r2SCAN gives the (130) surface of Hf3Zr6N in Cmc21 a surface energy γ of 1.80 J m⁻².
r²SCAN+rVV10 gives the (100) surface of ScMgAl2 in P4/mmm a surface energy γ of 1.45 J m⁻².
r2SCAN predicts that the (110) surface of Ag2CuSbS4 in I-42m has a surface energy γ of 0.33 J m⁻².
r2SCAN gives the (101) surface of HfGe11N16 in Pm (remark: may be polar) a surface energy γ of 1.67 J m⁻².
r2SCAN gives the (101) facet of Sr$_{3}$Zr$_{2}$O$_{7}$ in I4/mmm (remark: perhaps lowered by a distortion) a surface energy γ of 1.02 J m⁻².
r2SCAN predicts that the (112) facet of alpha″-Fe$_{8}$N has a surface energy γ of 2.48 J m⁻².
r²SCAN+rVV10 gives the (114) facet of K$_{3}$Hg$_{8}$In$_{3}$ in Immm a surface energy γ of 0.50 J m⁻².
r2SCAN predicts that the (10-10) surface of Zr7Pd3 in P63mc has a surface energy γ of 1.57 J m⁻².
r2SCAN gives the (110) facet of D03 FeCo$_{3}$ a surface energy γ of 2.45 J m⁻².
r2SCAN predicts that the (110) facet of In$_{2}$TeS$_{2}$ in I4$_{1}$md has a surface energy γ of 0.38 J m⁻².
r2SCAN predicts that the (010) facet of CrUO$_{4}$ in Pbcn has a surface energy γ of 1.71 J m⁻².
r2SCAN gives the (01$\bar{1}$) facet of Ca$_{16}$Ge$_{15}$O$_{46}$(CO$_{2}$) in P$\bar{1}$ a surface energy γ of 0.94 J m⁻².
r2SCAN gives the (102) surface of Bi31FeO32Se16 in P4mm a surface energy γ of 0.47 J m⁻².
r2SCAN predicts that the (001) surface of Ba15MgZr12Ti4O48 in Cm (remark: may be polar) has a surface energy γ of 1.66 J m⁻².
r2SCAN gives the (114) facet of V$_{5}$GeSi$_{2}$ in I4/mcm a surface energy γ of 2.49 J m⁻².
r2SCAN gives the (01$\bar{1}$2) facet of Nb$_{4}$Re in R$\bar{3}$m a surface energy γ of 2.68 J m⁻².
r2SCAN predicts that the (10$\bar{1}$) facet of Ca$_{7}$Sc$_{16}$TiSe$_{32}$ in C2/m has a surface energy γ of 0.69 J m⁻².
r2SCAN predicts that the (010) facet of ordered W$_{0.9375}$Mo$_{0.0625}$B in C2 has a surface energy γ of 2.63 J m⁻².
r2SCAN predicts that the (111) facet of C15 ScFe$_{2}$ has a surface energy γ of 2.10 J m⁻².
r2SCAN predicts that the (210) surface of GeVF5 in C2/c has a surface energy γ of 0.12 J m⁻².
r2SCAN gives the (100) facet of Nb$_{2}$P$_{4}$O$_{15}$ in P2$_{1}$ (remark: perhaps lowered by a distortion) a surface energy γ of 0.75 J m⁻².
r2SCAN gives the (231) facet of Ni$_{4}$Al in I4/m a surface energy γ of 2.28 J m⁻².
PBEsol predicts that the (100) facet of rock-salt BaO in Fm$\bar{3}$m has a surface energy γ of 0.35 J m⁻².
r2SCAN gives the (001) surface of KCuSn3 in I4mm a surface energy γ of 0.44 J m⁻².
r2SCAN predicts that the (110) surface of inverse spinel NiFe2O4 in Imma has a surface energy γ of 1.45 J m⁻².
r²SCAN+rVV10 predicts that the (011) facet of AgTe$_{5}$ in Cmcm has a surface energy γ of 0.36 J m⁻².
PBEsol predicts that the (122) facet of Nb$_{12}$InSn$_{3}$ in Pmmm has a surface energy γ of 2.08 J m⁻².
LDA predicts that the (101) facet of B27 HfB has a surface energy γ of 2.82 J m⁻².
r2SCAN predicts that the (21$\bar{3}$0) facet of RbInMo$_{6}$Se$_{6}$ in P$\bar{6}$ (remark: perhaps lowered by a distortion) has a surface energy γ of 0.19 J m⁻².
r2SCAN predicts that the (121) facet of Cu$_{4}$Ge in I4/m has a surface energy γ of 1.16 J m⁻².
r2SCAN predicts that the (100) facet of spinel ZnIn$_{2}$O$_{4}$ in Fd$\bar{3}$m has a surface energy γ of 1.10 J m⁻².
r2SCAN gives the (110) surface of Zr8O3N in C2/m a surface energy γ of 1.89 J m⁻².